Computed values

1. wurtzite GaN with La on 16.7% of the cation sites, (0001) film at +1% biaxial strain, one quasi-random Ga40La8N48 cell: r²SCAN+rVV10 unit-cell volume per cation site 25.66 Å3, unit-cell c/a ratio 1.582, internal parameter u averaged over the cell 0.3831, mean of the two in-plane normal stresses (positive in tension) 3.1 GPa
2. loss of one H atom from adsorbed RuH2(PF3)2 to the Ru(0001) surface, leaving RuH(PF3)2* and H*: RPBE//rev-vdW-DF2 (remark: a ligand is bound by another atom than usual) Ea from the adsorbed reactant 0.13 eV